Calculated properties

crystal & system & functional & remark & +1/-1 CTL referenced to the 4H-SiC VBM [eV] & depth of the +1/-1 charge transition level below the conduction band edge of 4H-SiC [eV] & (+1/-1) charge transition level above the VBM of amorphous SiO₂ [eV] & Ec − E(+1/-1), amorphous SiO₂ [eV] \\
\hline
interstitial H atom close to the interface between SiO₂ and 4H-SiC(11-20) & 6.8 Å into the 4H-SiC from interface 1, bonded to 1 C + 1 Si at charge +1, bonded to 4 Si at charge -1 & DFT-HSE06 & one site in one model; its depth differs with its charge; this method missed its lab check & 1.82 & 1.32 & 4.20 & 3.27 \\